DFT results

[HSE06-D3(BJ)//r²SCAN+rVV10] Si(111) with a single hydrogen atom chemisorbed on each first-layer silicon atom, etch step (*Si)GeH2(OH) → *SiH + GeH(OH)(g) (GeH(OH) leaving), 1.15 nm² cell (remark: not checked against measurements): reaction energy (to the adsorbed products, before desorption) = 1.11 eV
[r2SCAN] non-crystalline In–Ga–Zn oxide with [In]:[Ga]:[Zn] = 10:1:1, In atom (bonded to 6 O; 3.66 Å from the defect) at an O vacancy (charge +2; the missing O was bonded to 2 In, 1 Ga and 1 Zn; nearest metals Zn at 1.9 Å, In at 2.3 Å, In at 2.5 Å, Ga at 2.5 Å and Ga at 3.6 Å) (remark: such values missed their lab check, which had only other elements; a learned potential made the glass): nuclear quadrupole interaction constant C_Q(¹¹⁵In) = -185 MHz, EFG asymmetry parameter η = 0.19
[HSE06 on r²SCAN geometries] InGaZnO₄ with an amorphous structure, Ga atom (bonded to 5 O; 2.33 Å from the defect) at interstitial H (charge -1; as a hydroxyl; nearest metals Ga at 2.3 Å, In at 2.8 Å, In at 2.9 Å, In at 3.2 Å and In at 3.3 Å) (remark: such values missed their lab check; a learned potential made the glass; it may ionize in a larger cell; metals trap two of the electrons, and in HSE06 such forms are almost never as stable as charge +1): ⁷¹Ga quadrupolar coupling constant C_Q = -13.2 MHz
[harmonic transition-state theory on optB88-vdW//rev-vdW-DF2] dissociation of adsorbed BN(CH₃)₂ into adsorbed N(CH₃)₂ and B on Mo(321) (remark: the same calculation in rev-vdW-DF2 missed its lab check on barriers): log10(kf/s⁻¹) at 200 °C = 1.4, log10(kf/s⁻¹) at 300 °C = 3.5, log10(kf/s⁻¹) at 400 °C = 5.0, log10 of the reverse rate constant in s⁻¹ at 300 °C, per site at unit coverages = 3.4
[PBEsol] alpha-Al₂O₃, interstitial P, in the lowest form on its migration path (remark: a rival form or path lies close; not checked against measurements): relaxation volume in charge state -1 with the Fermi level at the valence band maximum = 23.7 Å³, relaxation volume in charge state -1 with the Fermi level at the conduction band minimum = 15.5 Å³
[PBEsol ΔSCF on r²SCAN+rVV10 geometries] dehydrated a-SiO₂ (strained, exposed Si sites, 1.4 free OH nm⁻²), surface Si atom (bonded to 3 O, and to I of the adsorbate; 1.6 Å below the adsorbate-free surface's top heavy atom) beside reacted HfI4 (inserted into a surface Si-O bond), coverage 0.69 per nm² (remark: its lab check passed, but had no case like this; one small patch, and a learned potential made the glass; the surface is metastable, as it has a lower form; other products may be lower): Si 2p3/2 BE (vs. E_vac of the adsorbate-free surface, one-point calibration to experiment) = 108.90 eV, Si 2p3/2 BE shift from the substrate signal = 0.33 eV
[ωB97M-V//r²SCAN+rVV10] β-ZrF₄ (100) facet, reaction Zr(hfac)3* + F* → Zr vacancy + ZrF(hfac)3(g) at a top Zr atom (originally bonded to 6 F), 1.54 nm² cell (remark: not checked against measurements; a state may be metastable; crowded by its periodic images): energy cost of releasing the etch product from the surface into the gas phase = 3.32 eV
[r2SCAN] tungstenite (WS₂) (space group P6₃/mmc), N atom occupying a S lattice site neighboring a N atom occupying a S lattice site, 2H polytype, at the measured lattice, charge 0, atom: S with 3 W at 2.42 to 2.45 Å and 1 N at 2.71 Å, 2.7 Å from the defect: ground-state partial charge on sulfur from Bader analysis = -0.67 e, change in S Bader charge relative to the perfect crystal = 0.02 e
[B2GP-PLYP-D3(BJ)//ωB97X-D3(BJ)] gas-phase dissociative ionization e⁻ + GeCl4(NHMe2) → GeCl4⁺ + HNMe2 + 2 e⁻ (remark: not checked against measurements): thermochemical threshold Eth(0 K) = 11.69 eV
[RPBE//rev-vdW-DF2] (101̄1) Ti₅Si₃ surface (space group P6₃/mcm), outer planes as cut: Ti2/Si/Ti/TiSi at depths of 0.0/0.6/0.7/1.0 Å (remark: not checked against measurements): vacuum work function = 3.4 eV; vs experiment: Ti5Si3 (P63/mcm): work function 3.71 eV
[r2SCAN] Ga2O3 (space group C2/m), β-gallia-type structure, axes b < c < a, β = 104°, in shear on (100) along [010], other stresses relaxed (remark: not checked against measurements; approximate; only a few wavevectors were tested): true stress at the onset of the first instability (elastic) = 14.1 GPa, critical engineering shear strain γc for the first lattice instability = 14.9 %
[r²SCAN-D4//ωB97X-D3(BJ)] gas-phase dissociation SnMe2(SiH3) → SnMe2 + SiH3 (remark: not checked against measurements): bond dissociation energy at 0 K = 1.65 eV
[r²SCAN ΔSCF] diamond (C), vacancy neighboring Al at a substitutional site, charge -3, atom: Al with 6 C at 2.00 Å, part of the defect (remark: such values missed their lab check, which had only other elements): Al 2p core-level binding energy shift relative to substitutional Al on the C site in charge state -1 = -1.40 eV, initial-state contribution to the Al 2p core-level shift relative to substitutional Al on the C site in charge state -1 = -1.33 eV, core-hole screening contribution to the Al 2p binding-energy shift with respect to substitutional Al_C with charge -1 = -0.07 eV
[r²SCAN+rVV10] ordinary In–O bond in the vicinity of the interface of amorphous Al₂O₃ on amorphous InGaZnO₄, 3.3 Å into the amorphous InGaZnO4 from interface 2, total charge 0, reaction: In-O + H2O → In-OH + H-O (remark: one path at one site in one model; may include a change elsewhere in the stack; not checked against measurements): forward energy barrier = 0.57 eV
[scalar-relativistic r²SCAN] neutral Cr atom interacting with a neutral Br atom in vacuum, lowest electronic state found: energy separation of the two lowest-lying electronic configurations found at an internuclear distance of 0.25 Å = 0.53 eV, energy separation of the two lowest-lying electronic configurations found at an internuclear distance of 0.3 Å = 0.94 eV, energy separation of the two lowest-lying electronic configurations found at an internuclear distance of 0.35 Å = 0.42 eV, energy separation of the two lowest-lying electronic configurations found at an internuclear distance of 0.4 Å = 0.40 eV, energy separation of the two lowest-lying electronic configurations found at an internuclear distance of 0.45 Å = 0.03 eV, energy separation of the two lowest-lying electronic configurations found at an internuclear distance of 0.5 Å = 0.33 eV
[PBE0-D3(BJ)] gaseous [Ti(CF3)4]2 (remark: a species has a lower, rearranged form): shortest Ti–C bond distance between the central atom and a ligand = 2.107 Å, r_max(Ti–C), central atom to ligand = 2.815 Å, q_IAO of the central Ti = 1.19 e, Q_Bader of the central Ti = 2.00 e, r(M···M) between the two central atoms = 4.170 Å
[scalar-relativistic r²SCAN] neutral S atom interacting with a neutral Mo atom in vacuum, lowest electronic state found, positive if the Mo end is positive: permanent dipole moment (PDM) at R = 0.5 Å = -2.69 D, permanent dipole moment (PDM) at R = 0.6 Å = -0.48 D, permanent dipole moment (PDM) at R = 0.7 Å = 2.71 D, permanent dipole moment (PDM) at R = 0.8 Å = 2.75 D, permanent dipole moment (PDM) at R = 0.9 Å = 1.39 D, permanent dipole moment (PDM) at R = 1 Å = 1.12 D
[r²SCAN on r²SCAN+rVV10 geometries] clean GaN(101̄0), surface Ga atom (bonded to 3 N, and to Cl of the adsorbate; 0.1 Å below the adsorbate-free surface's top heavy atom) beside reacted SiH2Cl2 (split into ClH2Si (on Ga and N) and Cl (on Ga)), coverage 1.01 per nm² (remark: other products may be lower): Bader effective charge of gallium in the ground state = 1.58 e, Q_Bader of Ga (final state, incl. core-hole charge) = 1.89 e
[transition-state theory on HSE06-D3(BJ)//r²SCAN+rVV10] clean germanium (001) surface with a 2×1 reconstruction, reaction As (adatom) + Ge (top layer) → As (top layer) + Ge (adatom) (an adatom's exchange into the top layer), 2.56 nm² cell (remark: not checked against measurements; its electronic state is in doubt): log10(k/s⁻¹) at 300 °C = 4.7, log10(k/s⁻¹) at 400 °C = 5.8, log10(k/s⁻¹) at 500 °C = 6.7
[PBEsol ΔSCF on r²SCAN+rVV10 geometries] clean RuAl(110), Cl atom (in Cl2Si; bonded to Si; one of 2 alike) of reacted SiHCl3 (split into Cl2Si (on Ru), H (on Ru) and Cl (on Al and Ru)), coverage 1.00 per nm² (remark: its lab check passed, but had no case like this; other products may be lower): Cl 2p3/2 XPS peak position on a Fermi-referenced binding-energy scale calibrated with one measured line = 198.60 eV
[DLPNO-CCSD(T)/CBS//B3LYP-D4 plus ωB97M-V/SMD solvation] aqueous oxidation of the Si-H bond of Si(NH2)3-H (a cluster model of hydrogen-rich nitride or polysilazane) by H2O2, 3 further explicit waters, etchant at 1 mol/L, multistep oxidation (remark: this method missed its lab check): free energy ΔG of the fourth reaction intermediate referenced to infinitely separated reactants (adduct, 25 °C) = -19.3 kJ/mol, Gibbs energy of the fifth transition state relative to the separated reactants (H-O forms, Si-H breaks, O-O breaks and H transfer, 25 °C) = 19.6 kJ/mol, product-complex free energy at 25 °C, referenced to the free reactants = -468.1 kJ/mol
[scalar-relativistic MP2] neutral Ni atom interacting with a neutral Ru atom in vacuum, lowest electronic state found, relative to the separate atoms (remark: not checked against measurements; far from CCSD(T), as second order isn't enough): E_int at R = 1.4 Å = 10.31 eV, E_int at R = 1.5 Å = 4.052 eV, E_int at R = 1.6 Å = 1.049 eV, E_int at R = 1.8 Å = -3.905 eV
[rev-vdW-DF2] surface reaction CH₃Br(a) → CH₃(a) + Br(a) on the N termination of ε-TaN(101̄1) (remark: this method missed its lab check): activation barrier relative to the adsorbed reactant = 0.25 eV, ETS relative to the gas-phase reactant = -1.02 eV
[rev-vdW-DF2] HN(CH3)2 adsorbed on Al/Co-terminated CoAl(110) (remark: this method missed its lab check): ΔE_ads (negative for stable adsorption) = -1.09 eV, formation energy taking CH₄(g), NH₃(g) and H₂(g) as reference states = 0.80 eV
[r²SCAN+rVV10] Gd-doped tetragonal (P42/nmc) HfO₂ with Gd on 6.25% of cation sites and compensating vacancies on 1.56% of O sites, clamped to the polar phase's (001) plane at +2% biaxial strain, in its own lowest orientation, one quasi-random Hf30Gd2O63 cell (remark: the tetragonal cell is distorted, and is tetragonal only on average): mean Born dynamical charge of Gd = 3.99 e, mean Born dynamical charge of Hf = 5.14 e, mean Born dynamical charge of O = -2.57 e
[harmonic transition-state theory on rev-vdW-DF2] loss of one H atom from adsorbed (CH₃)₃CNH₂ to the Ir(111) surface, leaving CH₃C(CH₂)(CH₃)NH₂* and H*, at a fluorine precoverage of 11.6 atoms per nm², 1.03 nm² cell (remark: this method missed its lab check on clean surfaces' barriers; may be too fast, as any rise to the separated fragments isn't counted): log10(kf/s⁻¹) at 200 °C = 9.0, log10(kf/s⁻¹) at 300 °C = 9.6, log10(kf/s⁻¹) at 400 °C = 10.1
[HSE06//r²SCAN+rVV10] rearranged NH₂/NH-terminated amorphous Si₃N₄ after replacement of 3.4 NH₂/nm² with Cl, 1.16 nm² cell (remark: a rebuilt layer, which a real surface needn't reach; one patch of a glass that a learned potential made): modification-induced vacuum level shift, measured against the potential deep inside the slab = 1.26 eV
[ωB97X-D3(BJ)] TS of the RuCl₃ + HCl abstraction channel in the gas-phase reaction of H atoms with RuCl₄, doublet path: absolute value of the imaginary frequency = 274 cm^-1, length of the extra ruthenium-hydrogen bond connecting the two reaction partners = 1.56 Å, Ru-H Mayer bond order (extra bond between the reactants) = 0.78, Hirshfeld charge of the first reactant fragment = -0.05 e, fragment spin population of reactant 1 = 1.02
[HSE06+rVV10 on r²SCAN+rVV10 geometries] 1H-WS₂ monolayer, free-standing, with one top-side S point vacancy and one Sc atom, where it lands from above, in a periodic sheet of 80 atoms: HOMO energy referenced to vacuum at the atom-bearing face = -5.21 eV, E_LUMO − E_vac (atom side) = -4.08 eV
[HSE06 on r²SCAN geometries] Si-doped InGaZnO₄ (R3m, 25% of Zn sites substituted, 3.1×10²¹ cm⁻³), crystal with Ga and Zn in separate layers, periodic array of neutral dopants, at the undoped r2SCAN lattice, no spin-orbit coupling (remark: this method missed its lab check): theoretical change in Eg on adding as many electrons to the undoped host in jellium = -0.433 eV, blue shift of the absorption edge of the undoped host at the same electron concentration in jellium = 2.531 eV, electron optical mass in the jellium-doped pure host at equal carrier density = 0.707 m_0, unscreened plasma energy ħω_p of the undoped host at the same electron density in jellium = 3.46 eV
[HSE06 at r²SCAN's lattice] MgO (space group Fm3̄m), interstitial H, charge +1, C3v symmetry, local vibrational mode: the highest of 2, mainly a stretch of O-H: harmonic wavenumber = 3558 cm^-1
[RPBE//rev-vdW-DF2] Al(acac)(CH₃) on the Rh(111) surface, acac: acetylacetonate (remark: the same calculation in rev-vdW-DF2 missed its lab check): formation energy ΔEf with respect to solid aluminum and gaseous CH₄, H₂O and H₂ = 4.98 eV